Simulation summary

Task: estimate the DFT (r2SCAN) result for an O atom (bonded to 1 In, 1 Ga and 1 Zn; 2.87 Å from the defect) at interstitial H (charge -1; as a hydroxyl; nearest metals Ga at 2.4 Å, In at 2.7 Å, Ga at 2.7 Å, In at 2.9 Å and Ga at 3.2 Å) in amorphous InGaZnO4 cooled from the melt at 3 K/ps (remark: not checked against measurements; a learned potential made the glass; it may ionize in a larger cell; metals trap two of the electrons, and in HSE06 such forms are almost never as stable as charge +1; without the cell's charged background, about 0.2 eV higher per unit of positive charge; with the core hole its sign may differ).
Answer: initial-state oxygen 1s core-electron binding energy minus its mean value in the film without defects -0.22 eV and O 1s binding energy shift in the initial-state approximation, relative to the same atom without the defect 0.11 eV

Task: estimate the DFT (r2SCAN) result for an O atom (bonded to 2 In and 1 Ga; 3.53 Å from the defect) at interstitial H (charge -1; as H on metal; nearest metals In at 1.8 Å, In at 2.1 Å, In at 3.1 Å, In at 3.5 Å and In at 3.7 Å) in amorphous In-Ga-O with In:Ga = 3:1 (remark: not checked against measurements; a learned potential made the glass; usually not the lowest form at this charge; without the cell's charged background, about 0.2 eV higher per unit of positive charge; with the core hole its sign may differ).
Answer: initial-state oxygen 1s core-electron binding energy minus its mean value in the film without defects -0.57 eV and O 1s binding energy shift in the initial-state approximation, relative to the same atom without the defect 0.00 eV